crystal  symmetry  system  theory  remark  result
ClCu2F  P4/mmm  pressure: 2 GPa  PBEsol  -  unit-cell parameter a 3.421 Å; c 4.456 Å; density 5.782 g/cc; mean NN distance 2.228 Å; shortest F–neighbor distance in the first coordination shell 2.228 Å; longest F bond length in the first coordination shell 2.419 Å
Cl6CuK2P  Fm-3m  -  rev-vdW-DF2  without LO-TO splitting  maximum zone-center phonon frequency (no LO-TO splitting) 276 cm^-1
NiFe  Pm-3m  -  SevenNet-0 (machine-learned potential)  without LO-TO splitting  maximum zone-center phonon frequency (no LO-TO splitting) 275 cm^-1
NbS8Sn3  P-6m2  -  PBE+D3(BJ)  -  ΔH_f -0.45 eV atom⁻¹
Ga3Al2N5  R3m  +1.5% biaxial strain in the (0001) plane, other dimensions held  r2SCAN  -  mean NN distance 1.931 Å; shortest Ga–neighbor distance in the first coordination shell 1.956 Å; longest Ga bond length in the first coordination shell 1.973 Å
O2SnZn  Pm  pressure: 16 GPa  MACE-MPA-0+D3(BJ) (machine-learned potential)  -  mean atomic volume 12.4 Å3/atom
half-Heusler BiCoZr  -  +4.5% biaxial strain parallel to (110)  PBE  doubtful  CBM effective mass 1.56 m₀
t-tellurium  -  +2% biaxial strain parallel to (0001)  r2SCAN  -  strain-induced change in total energy 1.080 meV atom⁻¹; average in-plane stress (σ_xx + σ_yy)/2 (tensile > 0) 0.290 GPa